Crystal; Space group; Theory; Calculated bandgap energy [eV]
MgTi3C; Pm-3m; HSE06; 0.0